First-principles data

Formula	Method	VBM of ZnF2 relative to ZrO2 [eV]	CBM of ZnF2 relative to ZrO2 [eV]
P42/mnm ZnF2(101) on P21/c ZrO2(110)	r2SCAN+rVV10 with HSE06 band edges	-1.63	-0.683